Calculated properties

Crystal	Symmetry	Case	Functional	Remark	Isotropic hyperfine interaction with the ²⁹Si nucleus [MHz]	Anisotropic ²⁹Si hyperfine constant b (A∥ = a + 2b) [MHz]
diamond cubic Si	#227	niobium interstitial (Nb_i), charge +2, spin 3/2, about Td symmetry, nucleus: Si with 4 Si at 2.35 to 2.44 Å and 1 Nb at 2.79 Å, 2.79 Å from the atom with the most spin, mean of 6 alike	DFT-HSE06	sensitive to the k-mesh; the isotropic part lacks core polarization	-1.67	-4.76